Simulation summary

formula	system	method	remark	ground-state QTAIM charge of W [e]	Bader atomic charge q(W) in the core-hole final state, hole charge counted [e]	range of initial-state W 4f7/2 core-level shifts among like atoms (max − min) [eV]
bare W(110)	surface W atom (bonded to H and 10 W, and to C of the adsorbate; level with the adsorbate-free surface's top heavy atom; one of 3 alike) beside reacted Ti(NMe2)4 (split into C8H23N4Ti (on W) and H (on W)), coverage 0.88 per nm²	r2SCAN on r2SCAN+rVV10 geometries	other products may be lower	0.08	-0.51	0.28